r2SCAN+D3(BJ) gives monoclinic CCl3F3Ge (space group C2/m) (uniaxial strain ε = +3% along [100]) a volume of 22.1 Å³/atom.